DFT results

Within LAK on r2SCAN geometries, a Ga atom (bonded to 5 O; to 6 O without the defect; 3.98 Å from the defect) at an O vacancy holding two H (charge 0; as two H on metals; the missing O was bonded to 3 Ga; nearest metals Ga at 1.8 Å, Ga at 2.0 Å, Ga at 2.4 Å, Ga at 2.8 Å and Zn at 3.2 Å) in amorphous In-Ga-Zn-O (In:Ga:Zn = 1:4:1) (remark: such values missed their lab check; a learned potential made the glass) is found to have a ⁷¹Ga quadrupole coupling C_Q (eQV_zz/h) of 14.4 MHz.